Simulation summary

amorphous InGaZnO4, O atom (bonded to 2 Ga and 1 Zn; 3.92 Å from the defect) at interstitial H (charge -1; as a hydroxyl; nearest metals Ga at 2.2 Å, Zn at 2.4 Å, Ga at 2.4 Å, In at 2.9 Å and Ga at 3.0 Å) | LAK on r2SCAN geometries (remark: such values missed their lab check; a learned potential made the glass; metals trap two of the electrons, and in HSE06 such forms are almost never as stable as charge +1; includes a lasting rearrangement of the glass) | ¹⁷O NMR quadrupolar coupling parameter C_Q: 5.10 MHz